Calculations on InAgAu₄ (space group C2/m) with N12 yield a computed band gap of 0.00 eV.

Calculations on a neutral vacant Ti site in a sheet of ordered Zr₀.₂₅Ti₀.₇₅Te₂ (36-atom simulation cell) with HISS yield a computed energy gap between occupied and unoccupied states of 0.000 eV.

Calculations on SnAuLa(110) surface (space group F-43m) (d_slab = 9.7 Å) with r2SCAN+D3(BJ) yield a surface energy γ of 1.30 J m⁻².

Calculations on the (100) surface of Mg3Rh2Zn4 (space group C2/m) (8.3 Å film) with DFT-r2SCAN yield an electronic density of states near the Fermi level (within about 0.2 eV) of 0.317 states/eV per atom.